With DFT-r2SCAN, we obtain for V5Ge in Cmmm a bare plasma frequency ω_pl of 3.01 eV, a root-mean-square Fermi velocity of 2.42 ×10⁵ m/s, a ρλ of 14.7 ×10⁻¹⁶ Ω m², a smallest principal plasma frequency of 2.51 eV, a maximum plasma frequency of 3.74 eV and a ρλ product along the best axis of 9.36 ×10⁻¹⁶ Ω m².